a-InGaZnO<sub>4</sub> (cooling rate 270 K/ps), O atom (bonded to 2 In and 1 Ga at 1.92 to 2.19 Å), quenched sample no. 1, free of defects by HSE06 on r2SCAN geometries (remark: such values missed their lab check; a learned potential made the glass) -> quadrupole coupling C_Q of ¹⁷O 2.93 MHz